First-principles data

Formula, Symmetry, System, Theory, Surface energy [J/m²]
Ca3Hf5N5O3(001) surface, "P4/mmm, No. 123", -, r2SCAN, 0.45
PoRuZr(100) surface, "F-43m, No. 216", -, r2SCAN, 1.37
Be3Cd4S8Zn(1-10) surface, "P1, No. 1", -, r2SCAN+rVV10, 0.61
CHf2(210) surface, "P42/mnm, No. 136", -, r2SCAN, 2.11
InO8P2Sc(100) surface, "I-4m2, No. 119", -, r2SCAN, 0.70
MnRh3IrGa3, Fd-3m, (111) surface, r2SCAN, 2.14
CsGdLuO4Rb(10-1) surface, "P2/m, No. 10", -, r2SCAN+rVV10, 0.68
YCuSe2, Pnma, (101) surface, r2SCAN, 0.41
Nb2Re(11-20) surface, "P-3m1, No. 164", -, r2SCAN, 2.81
AgBCuGaS4(011) surface, "P2221, No. 17", -, r2SCAN+rVV10, 0.58
InO6Sc3(111) surface, "Pcca, No. 54", -, r2SCAN, 1.12
MgNiP2S6(031) surface, "P21, No. 4", -, r2SCAN+rVV10, 0.43